Simulation summary

r²SCAN+rVV10 predicts that Tb10B2Br15 [P-1] has a reflectance at 450 nm of 16 %, a reflectance at 550 nm of 22 %, a reflectance at 633 nm of 22 % and a reflectance at 650 nm of 22 %.